Simulation summary

With r2SCAN+SOC, we obtain for monoclinic AsSCl (space group P2_1/c) a valence spin splitting of 0.00 meV, a valence spin splitting coefficient α of 0.00 eV Å, a conduction spin splitting of 0.00 meV and a conduction spin splitting coefficient α of 0.00 eV Å.

With r2SCAN+SOC, we obtain for monoclinic Tl2ZrI2Cl4 (space group C2/m) a valence spin splitting of 0.00 meV, a valence spin splitting coefficient α of 0.00 eV Å, a conduction spin splitting of 0.00 meV and a conduction spin splitting coefficient α of 0.00 eV Å.

With r2SCAN+SOC, we obtain for tetragonal KAgH2 (space group I-42d) a valence spin splitting of 0.00 meV, a valence spin splitting coefficient α of 0.07 eV Å and a conduction spin splitting of 41 meV.

With r2SCAN+SOC, we obtain for orthorhombic RaSbO2I (space group Cmcm) a valence spin splitting of 0.00 meV, a valence spin splitting coefficient α of 0.00 eV Å, a conduction spin splitting of 0.00 meV and a conduction spin splitting coefficient α of 0.00 eV Å.

Calculations on K2LaNb5O15 (space group P4/mbm) with r2SCAN+SOC yield a valence spin splitting of 0.00 meV, a valence spin splitting coefficient α of 0.00 eV Å, a conduction spin splitting of 0.00 meV and a conduction spin splitting coefficient α of 0.00 eV Å.

Calculations on LiCdScBr6 (space group P-31c) with r2SCAN+SOC yield a valence spin splitting of 0.00 meV, a valence spin splitting coefficient α of 0.00 eV Å, a conduction spin splitting of 0.00 meV and a conduction spin splitting coefficient α of 0.00 eV Å.

With r2SCAN+SOC, we obtain for triclinic C13H7Cl3O2 (space group P-1) a valence spin splitting of 0.00 meV, a valence spin splitting coefficient α of 0.00 eV Å, a conduction spin splitting of 0.00 meV and a conduction spin splitting coefficient α of 0.00 eV Å.

Calculations on RbBO2 (space group R-3c) with r2SCAN+SOC yield a valence spin splitting of 0.00 meV, a valence spin splitting coefficient α of 0.00 eV Å, a conduction spin splitting of 0.00 meV and a conduction spin splitting coefficient α of 0.00 eV Å.

Calculations on triclinic C13H11NO (space group P-1) with r2SCAN+SOC yield a valence spin splitting of 0.00 meV, a valence spin splitting coefficient α of 0.00 eV Å, a conduction spin splitting of 0.00 meV and a conduction spin splitting coefficient α of 0.00 eV Å.

Calculations on monoclinic RbInP2O7 (space group P2_1/c) with r2SCAN+SOC yield a valence spin splitting of 0.00 meV, a valence spin splitting coefficient α of 0.00 eV Å, a conduction spin splitting of 0.00 meV and a conduction spin splitting coefficient α of 0.00 eV Å.

Calculations on Sr3Al2P4 (space group Pnnm) with r2SCAN+SOC yield a valence spin splitting of 0.00 meV, a valence spin splitting coefficient α of 0.00 eV Å, a conduction spin splitting of 0.00 meV and a conduction spin splitting coefficient α of 0.00 eV Å.

With r2SCAN+SOC, we obtain for trigonal ZnGeF6 (space group P-31c) a valence spin splitting of 0.00 meV, a valence spin splitting coefficient α of 0.00 eV Å, a conduction spin splitting of 0.00 meV and a conduction spin splitting coefficient α of 0.00 eV Å.

With r2SCAN+SOC, we obtain for tetragonal Ba2HI2Cl (space group P-4m2) a valence spin splitting of 28 meV, a valence spin splitting coefficient α of 0.18 eV Å, a conduction spin splitting of 0.00 meV and a conduction spin splitting coefficient α of 0.06 eV Å.

Calculations on orthorhombic AgTe3I (space group Pmna) with r2SCAN+SOC yield a valence spin splitting of 0.00 meV, a valence spin splitting coefficient α of 0.00 eV Å, a conduction spin splitting of 0.00 meV and a conduction spin splitting coefficient α of 0.00 eV Å.

With r2SCAN+SOC, we obtain for monoclinic NaZnHf2F11 (space group C2/m) a valence spin splitting of 0.00 meV, a valence spin splitting coefficient α of 0.00 eV Å, a conduction spin splitting of 0.00 meV and a conduction spin splitting coefficient α of 0.00 eV Å.

With r2SCAN+SOC, we obtain for monoclinic Ag2SO3 (space group P2_1/c) a valence spin splitting of 0.00 meV, a valence spin splitting coefficient α of 0.00 eV Å, a conduction spin splitting of 0.00 meV and a conduction spin splitting coefficient α of 0.00 eV Å.

Calculations on orthorhombic La2Cr3O12 (space group Fddd) with r2SCAN+SOC yield a valence spin splitting of 0.00 meV, a valence spin splitting coefficient α of 0.00 eV Å, a conduction spin splitting of 0.00 meV and a conduction spin splitting coefficient α of 0.00 eV Å.

Calculations on monoclinic MgZn(TeO3)2 (space group C2/c) with r2SCAN+SOC yield a valence spin splitting of 0.00 meV, a valence spin splitting coefficient α of 0.00 eV Å, a conduction spin splitting of 0.00 meV and a conduction spin splitting coefficient α of 0.00 eV Å.

Calculations on Rb3GaO3 (space group C2/m) with r2SCAN+SOC yield a valence spin splitting of 0.00 meV, a valence spin splitting coefficient α of 0.00 eV Å, a conduction spin splitting of 0.00 meV and a conduction spin splitting coefficient α of 0.00 eV Å.

Calculations on orthorhombic Ba3ZnB5O10(PO4) (space group Pmn2_1) with r2SCAN+SOC yield a valence spin splitting of 0.00 meV and a conduction spin splitting of 0.00 meV.

Calculations on monoclinic C14H10ClN3Pd (space group C2/c) with r2SCAN+SOC yield a valence spin splitting of 0.00 meV, a valence spin splitting coefficient α of 0.00 eV Å, a conduction spin splitting of 0.00 meV and a conduction spin splitting coefficient α of 0.00 eV Å.

With r2SCAN+SOC, we obtain for triclinic C16H21NOTi (space group P-1) a valence spin splitting of 0.00 meV, a valence spin splitting coefficient α of 0.00 eV Å, a conduction spin splitting of 0.00 meV and a conduction spin splitting coefficient α of 0.00 eV Å.

Calculations on Si2Te2I (space group P-1) with r2SCAN+SOC yield a valence spin splitting of 0.00 meV, a valence spin splitting coefficient α of 0.00 eV Å, a conduction spin splitting of 0.00 meV and a conduction spin splitting coefficient α of 0.00 eV Å.

With r2SCAN+SOC, we obtain for orthorhombic GeHSe (space group Immm) a valence spin splitting of 0.00 meV, a valence spin splitting coefficient α of 0.00 eV Å, a conduction spin splitting of 0.00 meV and a conduction spin splitting coefficient α of 0.00 eV Å.